Crystal  Symmetry  Method  Bulk elastic modulus [GPa]
V12AlSn3  Pmmm  r2SCAN meta-GGA  116
Zr3CSbN  P-3m1  r2SCAN meta-GGA  167
BaNiSn  C2/m  r2SCAN meta-GGA  31
C14H14O2  P-1  r2SCAN+rVV10  12
SrNiAlSi2  I-4m2  r2SCAN meta-GGA  93
Pr3WO6Cl3  P6_3/m  r2SCAN meta-GGA  106
ZnGeTeO6  P312  r2SCAN meta-GGA  154
Sr2AuZn4Ga3  P-4m2  r2SCAN meta-GGA  62